Crystal, Space group, System, Functional, Result
orthorhombic Pt2TiGe, Pnma, -, r2SCAN meta-GGA, volumetric mass density 13.26 g/cm3; formation energy with respect to competing phases 179 meV per atom; energy of cohesion 5.67 eV atom⁻¹; Fermi-level density of states 0.49 per eV per atom
orthorhombic Ca3YAlSb4, Pnma, treated as non-magnetic, r2SCAN meta-GGA, volumetric mass density 4.40 g/cm3; energy of cohesion 3.74 eV atom⁻¹